{"compound": "CoCu₂Al", "system": "(112̄0)-oriented film, ca. 8 Å thick, outermost aluminum exchanged for indium", "method": "r²SCAN", "magnetic moment [μB/atom]": 0.40}
{"compound": "beta-aluminum titanate", "space_group": "#63", "system": "selenium dopant on an oxygen site (next to 2 Al and 1 Ti), on 1 of 30 sublattice sites", "method": "HSE06", "ΔE_sub [eV]": 5.74}